gas-phase dissociative ionization e⁻ + CuCl(py) → Cu(py) + Cl⁺ + 2 e⁻, py: pyridine by PBE0-D3(BJ)//ωB97X-D3(BJ) (remark: not checked against measurements) -> thermodynamic threshold energy at 0 K 17.94 eV
M-phase (P21/c) HfO2 (110) film with 8 layers of metal ions and vacuum on both sides, F substituted for O at 2 F per O, 1 O replaced per 38 Å² on each face by one-shot HSE06 on r2SCAN+rVV10 orbitals and geometries (remark: this method missed its lab check; the k-mesh can miss a band edge) -> E_vac − E_VBM(bulk) averaged over both surfaces 9.21 eV